PdNiSeTe (space group P3m1) by rSCAN => N(E) within ~0.4 eV of E_F 0.583 states/eV per atom
Ti2MoWC2 (space group P3m1), 1:1 superlattice by DFT-LDA => N(E) within ~0.4 eV of E_F 0.550 states/eV per atom
Nb4AsP3 (space group Cm) by DFT (PBE) => N(E) within ~0.4 eV of E_F 0.287 states/eV per atom
PtRuNi2Si2Ge2 (space group Pm), 1:1 superlattice by DFT (PBE) => N(E) within ~0.4 eV of E_F 0.363 states/eV per atom